Calculated properties

- ZrAg2Rb2Se3S (space group No. 1): r²SCAN+rVV10 electron band mass 0.42 m₀